DFT results

Pd2B (Pnnm), Zn substituting for Pd, 1 in 16
functional: optB88-vdW
electronic DOS in a window of about ±0.4 eV centered on the Fermi energy: 0.250 states/eV per atom

martensitic NbCo2Sn
functional: r2SCAN
remark: doubtful
electronic DOS in a window of about ±0.4 eV centered on the Fermi energy: 0.500 states/eV per atom
spin polarization ratio near the Fermi energy: 56.14 %
highest spin moment of any atom: 1.441 Bohr magnetons